First-principles data

| crystal | space group | case | method | Seebeck coefficient at 300 K (doping 1e+18 per cm³) [μV/K] | Seebeck coefficient at 300 K (doping 1e+19 per cm³) [μV/K] | Seebeck coefficient at 300 K (doping 1e+20 per cm³) [μV/K] | Seebeck coefficient at 300 K (doping 1e+21 per cm³) [μV/K] |
|---|---|---|---|---|---|---|---|
| rhombohedral Zr7Ca2O16 | #148 | electron transport | HSE06 + SOC | -728 | -529 | -330 | -127 |